First-principles data

r2SCAN meta-GGA predicts that missing oxygen atom in amorphous Ga-Zn oxide with an Ga-to-Zn atomic ratio of 2:1 (sample of 32 electron-trapping sites, Fermi energy at the conduction band edge) (remark: a learned potential made the glass; not checked against measurements) has a fraction of sites for which q = 0 is the stable charge state of 75 % and a fraction of sites for which q = +2 is the stable charge state of 25 %.
rev-vdW-DF2//r2SCAN+rVV10 predicts that ClF₃ adsorbed on the (0001) face of β-Si₃N₄ carrying 6.0 × 10¹⁴ cm⁻² NH₂ and 6.0 × 10¹⁴ cm⁻² NH (coverage 0.67 per nm², reacted: split into F2Cl (unbound) and F (on N), 1 Cl-F bond opened) (remark: not checked against measurements; other products may be lower) has a reactive adsorption energy relative to the gas-phase molecule (negative = exothermic) of -1.87 eV.
r2SCAN+rVV10 predicts that one He atom in a-Ga₂O₃ (at the bottleneck of one simulation cell, within a ring of 4 Ga and 4 O, centered 1.59 Å from the nearest atom of the unperturbed glass, shortest contact He···O 2.06 Å) (remark: a learned potential made the glass) has a jump length across the barrier of 3.2 Å, a largest net atomic displacement in the glass network on barrier crossing of 0.2 Å, a saddle-point energy of that single hop relative to its higher-energy endpoint (lower-precision settings) of 0.82 eV and an E_m of that single hop from its lower-energy site (coarser settings) of 0.88 eV.
transition-state theory on HSE06-D3(BJ)//r2SCAN+rVV10 gives trimethylgallium adsorbed on amorphous HfO₂ with 6.7 OH/nm² (1.19 nm² surface unit cell, gas-phase pressure of 10 Pa) (remark: not checked against measurements; one patch of a glass that a learned potential made) a log₁₀ of the equilibrium fractional surface coverage of the undissociated molecule at 250 °C, reactions excluded of -2.8.
r2SCAN+rVV10 predicts that wz-GaN with Sc on 33.3% of all cation sites, added plane by plane to adjacent (0001) layers (Ga₃₂Sc₁₆N₄₈ periodic cell, no epitaxial constraint, relaxed lattice) has an effective coordination number of Sc of 4.0, an average bond length l_av of Sc of 2.052 Å, an effective coordination number of Ga of 4.0, an average bond length l_av of Ga of 1.971 Å, an effective coordination number of N of 3.9 and an average bond length l_av of N of 1.995 Å.
transition-state theory on HSE06-D3(BJ)//r2SCAN+rVV10 predicts that the reaction SiH4(g) → SiH3* + H* (dissociative adsorption) at two neighbouring rebonded atoms at a step's foot (bare Si and bare Si) on bare Si(001)-(2×1) surface with rebonded SB steps (slab model with a 4.73 nm² lateral cell) (remark: r2SCAN+rVV10 missed its lab check on barriers; the steps were kept buckled, though a level form with spins is lower in some methods) has a log10(rate/s⁻¹) per free site from the gas at 1 Torr, 800 °C of 4.6, a log10(rate/s⁻¹) per free site from the gas at 1 Torr, 1000 °C of 4.4, a log k (base 10, s⁻¹) referenced to the adsorbed state, T = 400 °C of 10.6, a log k (base 10, s⁻¹) referenced to the adsorbed state, T = 600 °C of 10.8, a log k (base 10, s⁻¹) referenced to the adsorbed state, T = 800 °C of 11.0 and a log k (base 10, s⁻¹) referenced to the adsorbed state, T = 1000 °C of 11.1.
r2SCAN+rVV10 gives adsorption system of ReF₆ on hydroxylated Al₂O₃(0001) (α phase), 15.3 bridging OH nm^-2 (adsorbed without dissociation, 0.73/nm²) (remark: a bond of the surface opens) a shortest bond from adsorbate Re to surface O of 1.87 Å, a min. d(H···F), H-bond with surface O-H as the donor of 1.46 Å and a maximum change in Re–F bond length upon adsorption of 0.152 Å.
r2SCAN+rVV10//rev-vdW-DF2 gives (CH₃)₃CN on Mo(111) (slab area 1.2 × 10⁻¹⁴ cm² per cell) (remark: not checked against measurements; the surface itself rearranges; a forced packing, past saturation) an E_f/adsorbate (mean) at 5.8 per nm², gas references CH₄, NH₃ and H₂ of 3.72 eV.
TASK on r2SCAN geometries predicts that In2O3 (Ia-3) with La on 6.25% of the In sites (1.9×10²¹ cm⁻³) (periodic array of neutral dopants, site beside 6 O, at the undoped r2SCAN lattice, site symmetry 2, no spin-orbit coupling) (remark: not checked against measurements; another form is close in energy, and other methods may prefer it) has an E_V(doped) − E_V(undoped) with the host cores aligned of -0.054 eV, a Bloch character retained by the valence band edge of 94 %, a La-projected weight of the valence-band edge of 2.1 %, a doping-induced conduction band edge shift (aligned at the host cores) of 0.240 eV, a conduction-band-edge spectral weight after doping of 90 % and a La contribution to the conduction band minimum of 0.7 %.
scalar-relativistic ωB97M-V predicts that the isolated neutral N–Sb diatomic system (most stable electronic state found, E = 0 for the dissociated atoms) (remark: not checked against measurements) has an interaction energy at a separation of 1 Å of 63.36 eV, an interaction energy at a separation of 1.1 Å of 38.26 eV, an interaction energy at a separation of 1.2 Å of 21.54 eV, an interaction energy at a separation of 1.3 Å of 10.75 eV, an interaction energy at a separation of 1.4 Å of 4.066 eV and an interaction energy at a separation of 1.5 Å of 0.124 eV.
ωB97X-D3(BJ) gives gaseous PH2Et⁺ (doublet, cation of: ethylphosphine) a ZPVE of 2.273 eV.
r2SCAN with HSE06 band edges + a polaron self-interaction correction predicts that the Al_Dy defect in C-type Dy₂O₃ (at the 8a Wyckoff position with 6 O nearest neighbours, average distance 2.28 Å) (remark: such peaks were too low in GaN) has an E_em (radiative e⁻ capture, initial charge +1) of 3.09 eV.
LAK on r2SCAN geometries predicts that an O atom (bonded to 2 Ga and 1 Zn; 3.99 Å from the defect) at an O vacancy (charge 0; the missing O was bonded to 2 In and 2 Ga; nearest metals In at 1.9 Å, Ga at 2.2 Å, In at 2.3 Å, Ga at 2.4 Å and In at 2.9 Å) in amorphous multicomponent oxide with In, Ga and Zn cations in a mole ratio of 3:2:1 (remark: such values missed their lab check; a learned potential made the glass; the sign means little, as η is near 1) has a NQCC C_Q for ¹⁷O of -3.88 MHz.
ωB97M-V//ωB97X-D3(BJ) gives the gas-phase reaction ReOF₃⁻ → ReOF₂⁻ + F (remark: not checked against measurements; a ground state's spin is unsure) an energy of dissociation at 0 K of 5.39 eV.
r2SCAN meta-GGA predicts that the V_Ga-Hᵢ complex in Ga1 In1 O4 Zn1 (space group P2/m) (Ga and Zn ordered in rows, charge -2, Cs symmetry, local vibrational mode: the 3rd highest of 3, a bend or wag of H across its bond to O) has a fractional contribution of the defect's hydrogen atom to the kinetic energy of the mode of 0.86 and a modal KE fraction (O neighbour, 0.98 Å from defect H) of 0.10.
transition-state theory on HSE06-D3(BJ)//r2SCAN+rVV10 predicts that the etch step (*O)SiF3 + CF2(g) → SiF3-CF2-*O (CF2 inserting into the Si-O back bond; once the site has reacted with 2 HF) on amorphous SiO2 with 4.1 OH per nm² (at a site where one Si atom starts bonded to F at 1.56, F at 1.57, F at 1.57, O at 1.60 Å, 1.45 nm² cell) (remark: r2SCAN+rVV10 missed its lab check on barriers; one patch of a glass that a learned potential made; one site of one small amorphous model; the surface is metastable, as it has a lower form) has a log10(rate/s⁻¹) per free site, from the gas at 1 Torr and 25 °C of -5.7, a log10(rate/s⁻¹) per free site, from the gas at 1 Torr and 250 °C of -3.0, a log10(rate/s⁻¹) per free site, from the gas at 1 Torr and 600 °C of -1.4, a common logarithm of the elementary-step rate constant in s⁻¹ at 25 °C, referenced to the adsorbed state of -1.0, a common logarithm of the elementary-step rate constant in s⁻¹ at 250 °C, referenced to the adsorbed state of 4.0 and a common logarithm of the elementary-step rate constant in s⁻¹ at 600 °C, referenced to the adsorbed state of 6.6.
r2SCAN+rVV10 predicts that the etch step *NH + HCl(g) → Cl (on 1 Al) + *NH-H (HCl splitting its H-Cl bond; once the site has reacted with 1 HCl) on clean AlN(101̄0) (simulation box with 0.93 nm² in-plane area) has an E_HOMO (slab, before reaction, vs. vacuum) of -6.24 eV, a lowest unoccupied level of the slab relative to the vacuum level before reaction of -3.24 eV and a Δμ_z per cell (TS − initial surface, z pointing out of the surface) of 0.09 e Å.
ωB97M-V/SMD//B3LYP-D4 predicts that the aqueous cleavage of the Si-O bond of SiF2-O in the ring SiF2O(SiH2O) (a cluster model of strained SiO2) by F⁻ (3 additional explicit water molecules, 1 M etchant, associative mechanism) (remark: this method missed its lab check) has a complexation free energy at 25 °C (reactant complex minus separated reactants) of 38.9 kJ mol⁻¹, a Gibbs free energy of the intermediate (adduct) relative to the separated reactants at 25 °C of -71.6 kJ mol⁻¹, a relative free energy of TS2 at 25 °C (Si-O cleavage, separated reactants taken as zero) of -54.5 kJ mol⁻¹ and a Gibbs free energy of the product complex relative to the separated reactants at 25 °C of -137.7 kJ mol⁻¹.
ωB97M-V//ωB97X-D3(BJ) gives gaseous NsBu2 (name: di-sec-butylaminyl radical) a N 2p weight in the hole orbital created by vertical ionization of 72 %, a C 2p weight in the hole orbital created by vertical ionization of 19 %, a H 1s weight in the hole orbital created by vertical ionization of 6 % and a r_rms of the orbital vacated on vertical ionisation of 1.6 Å.
HSE06-D3(BJ)//r2SCAN+rVV10 predicts that the reaction O-Hf(NMe2)3* + H2O → O-Hf(NMe2)2(OH)* + HNMe2 (co-reactant's ligand exchange; following O-H* + Hf(NMe2)4 → O-Hf(NMe2)3* + HNMe2; the grafted Hf is bonded to two O and one OH of the surface) on monoclinic ZrO₂(001) ALD starting surface with 7.5 bridging hydroxyls (OH) per nm² (slab model with a 1.07 nm² lateral cell) (remark: not checked against measurements) has an E_ads of the unreacted molecule (negative = bound) of -0.85 eV, a reaction energy with both reactants and products at infinite separation of -0.20 eV, a reaction energy ΔE, separated reactants → separated products, at the most favorable site found of -0.88 eV, a reaction energy from separated reactants to adsorbed products, before desorption of -0.97 eV and a product desorption energy of 0.77 eV.
scalar-relativistic r2SCAN gives the isolated neutral B–S diatomic system (lowest electronic state found, head-on collision, vs. center-of-mass energy) (remark: not checked against measurements) a minimum internuclear distance at a collision energy of 1 eV of 1.209 Å, a minimum internuclear distance at a collision energy of 3 eV of 1.172 Å, a minimum internuclear distance at a collision energy of 10 eV of 1.080 Å, a minimum internuclear distance at a collision energy of 30 eV of 0.929 Å, a minimum internuclear distance at a collision energy of 100 eV of 0.679 Å and a minimum internuclear distance at a collision energy of 300 eV of 0.4602 Å.
DD-RSH-CAM predicts that the O_N defect in h-BN (space group P6₃/mmc) (remark: this method missed its lab check) has a highest stable charge state of 1 e and a q_min (lowest stable charge state) of -1 e.
LAK with a full core hole on r2SCAN geometries predicts that the mean spectrum of 8 random O atoms in amorphous In-Ga-Zn oxide (In:Ga:Zn = 1:1:4) (defect-free, quenched sample 1, 1 eV broadening, energy scale calibrated to ZnO's measured peak) (remark: such values missed their lab check; a learned potential made the glass) has an onset energy of the oxygen K-edge NEXAFS spectrum at the 0.25 Mb level of 531.81 eV, an O K-edge XAS centroid (528–548 eV) of 538.57 eV and a photon energy hν of the single maximum in the O K-edge photoabsorption cross-section of 535.5 eV.
LAK on r2SCAN geometries predicts that a Ga atom (bonded to 5 O; 3.04 Å from the defect) at an O vacancy holding one H (charge -1; as H on metal; the missing O was bonded to 3 Ga; nearest metals Ga at 1.3 Å, Ga at 2.0 Å, Ga at 2.4 Å, Ga at 3.0 Å and Ga at 3.5 Å) in amorphous gallium zinc oxide with an atomic Ga:Zn ratio of 5:1 (remark: such values missed their lab check; a learned potential made the glass; metals trap two of the electrons, and in HSE06 such forms are almost never as stable as charge +1) has a quadrupole interaction constant C_Q of the ⁷¹Ga nucleus of -22.5 MHz.